Simulation summary

crystal; symmetry; method; result
NaTlGe2Cl6; C2/c; r2SCAN+rVV10; "number of electrons in occupied 6s states per Tl atom 2.0; centroid of the occupied Tl 6s PDOS (E_VBM = 0) -3.50 eV; number of electrons in occupied 6p states per Tl atom 0.7; number of electrons in occupied 4s states per Ge atom 1.8; centroid of the occupied Ge 4s PDOS (E_VBM = 0) -5.47 eV; number of electrons in occupied 4p states per Ge atom 1.7"
LaMn2C2; Fddd; r2SCAN; "ε_2^inter(0.5 eV) 58; ε_2^inter(0.75 eV) 35; ε_2^inter(1 eV) 24; ε_2^inter(1.25 eV) 24; ε_2^inter(1.5 eV) 19; ε_2^inter(2 eV) 16"